Calculated properties

Crystal  Symmetry  System  Theory  Remark  Result
ordered HgS0.6Se0.2Te0.2  R3m  -  r2SCAN  -  ρ 9.403 g/cc; average nearest-neighbor distance 2.801 Å; a-axis length 4.003 Å; length of lattice vector c 49.83 Å; ⟨dNN⟩ (Hg site, 6-fold coordination) 2.850 Å
CaCd  Pnma  -  optPBE-vdW  -  mean density of states in a window of roughly ±0.2 eV centred on EF 0.885 states/eV per atom
HgAl2Te4  P-42m  -  PBEsol  -  C33 44.23 GPa; C44 19.57 GPa; isotropic Poisson ratio (VRH) 0.290; longitudinal wave velocity of the polycrystalline aggregate 3.112 km/s; polycrystalline transverse sound velocity 1.692 km/s; Debye temperature ΘD from the average sound velocity 177.5 K
hemusite (Cu6SnMoS8)  -  shear strain of +3.6% between the [110] and [001] directions  PBEsol  -  hole eff. mass (directional harmonic avg.) 0.419 m0; E_strained − E_unstrained 2.438 meV per atom; τ_shear 1.130 GPa
krypton  P6_3/mmc  uniaxially strained by -1% along [1-100]  TASK  doubtful  hole eff. mass (directional harmonic avg.) 3.918 m0
A15 V3Au  -  -  LDA (VWN)  -  mean density of states in a window of roughly ±0.2 eV centred on EF 1.798 states/eV per atom
PtCu3Al  Imm2  shear strain of +1.12% between the [001] and [100] directions  r2SCAN  -  mean density of states in a window of roughly ±0.2 eV centred on EF 0.296 states/eV per atom; E_strained − E_unstrained 0.262 meV per atom; τ_shear 0.584 GPa
Co3Ge  Fm-3m  -  PBEsol  -  heat of formation -0.10 eV/atom